Computed values

According to r²SCAN, the (10-10) facet of hexagonal GaCr2C (space group P63/mmc) (outermost layer Ga (out of Cr2Ga), subsurface 2 Cr (out of Cr2Ga) and 2 C) has an isotropic surface stress f (tensile positive) of 1.7 N/m. At the r²SCAN level, the (110) surface of VH2 (space group I4/mmm) (ending in half a plane of V over 2 H) shows an isotropic surface stress f (tensile positive) of -1.6 N/m.